| Compound | Space group | System | Method | Remark | Formation energy [eV/atom] |
|---|---|---|---|---|---|
| Sn2SbTeSe3 | C2, #5 | - | hybrid DFT (HSE06) | doubtful: it includes the strain energy of another functional's geometry | -0.24 |
| Y6Rh2Al5InGe4 | Amm2, #38 | - | rev-vdW-DF2 | doubtful: it includes the strain energy of another functional's geometry | -0.86 |
| PdSiS | Pca2_1, #29 | - | DFT (r2SCAN) | - | -0.58 |
| MnFe2Pd2Ni7 | Pmm2, #25 | - | vdW-DF | doubtful: it includes the strain energy of another functional's geometry | -0.04 |
| Hf3Ge3S2Se10 | Cm, #8 | - | r2SCAN+D3(BJ) | - | -0.85 |
| Cu3Co5 | Pmm2 | - | MACE-MPA-0 (machine-learned potential) | - | 0.13 |
| Sc5InN6 | P4/mmm, #123 | - | WC | doubtful: it includes the strain energy of another functional's geometry | -1.71 |
| Bi3RuSc2O9 | P-3m1, #164 | - | DFT (r2SCAN) | - | -1.83 |
| K2ZnS2 | Ibam, #72 | - | hybrid DFT (HSE06) | doubtful: it includes the strain energy of another functional's geometry | -1.16 |
| WCo5 | Cmmm | - | DFT (r2SCAN) | doubtful: it includes the strain energy of another functional's geometry | 0.15 |
| PtSbSe | Pmn2_1, #31 | - | DFT (r2SCAN) | - | -0.46 |
| HfZr2C2 | P3m1, #156 | - | MS1 | doubtful: it includes the strain energy of another functional's geometry | -0.76 |
| NbMoSe5 | P21/m | - | DFT (LDA) | doubtful: it includes the strain energy of another functional's geometry | -0.64 |
| Fe7Ni | I4/mmm, #139 | - | DFT-PBEsol | - | 0.04 |
| Ag5Ga2 | P-1, #2 | - | PET-OMat-S (machine-learned potential) | - | -0.03 |
| Ag2CeN2 | P-3m1, #164 | - | PET-OMat-S (machine-learned potential) | - | -0.27 |
| Sn2Pt3S5Se5 | P3m1, #156 | - | r2SCAN+D3(BJ) | - | -0.47 |
| Mn5Co6Ga | Cmmm | - | DFT-PBEsol | - | -0.07 |
| Zr12ScAl5N6 | P-62m, #189 | - | DFT-PBEsol | - | -1.18 |
| Cs2Sr2PAs | P4mm | - | DFT-PBEsol | - | -0.78 |
| Pb2Zn2Se3Te | P3m1 | - | WC | doubtful: it includes the strain energy of another functional's geometry | -0.37 |
| Ru7Ga3 | C2/m, #12 | - | DFT (r2SCAN) | - | -0.02 |
| ScFeGe | I4/mmm, #139 | spin-polarized, FM | DFT (r2SCAN) | doubtful: it relaxed to a cell whose proportions differ from the given one's by over 8% | -0.56 |
| ZrTaS2Te2 | P3m1, #156 | - | HSE06+D3(BJ) | doubtful: it includes the strain energy of another functional's geometry | -1.05 |
| RuPd3Ir2Si3 | Ima2, #46 | - | hybrid DFT (HSE06) | doubtful: it includes the strain energy of another functional's geometry | -0.63 |
| InAlSe2 | P4/mmm, #123 | - | PET-OMat-S (machine-learned potential) | - | -0.38 |
| Bi2S3O10 | C2/c, #15 | - | PBEsol+D3(BJ) | doubtful: it includes the strain energy of another functional's geometry | -1.42 |
| Ta3WO8 | I4/mmm, #139 | - | r2SCAN+D3(BJ)-ATM | doubtful: it includes the strain energy of another functional's geometry | -2.32 |
| KNaCu2TeSe | P-3m1, #164 | - | PET-MAD-S 1.6 (machine-learned potential) | - | -0.71 |
| SrCu2S2 | P-3m1, #164 | - | DFT (r2SCAN) | - | -1.09 |
| ZrCo3Ge2Si2 | Pm, #6 | - | DFT (LDA) | doubtful: it includes the strain energy of another functional's geometry | -0.41 |
| MoSTe | P-6m2, #187 | - | r2SCAN+rVV10 | - | -0.60 |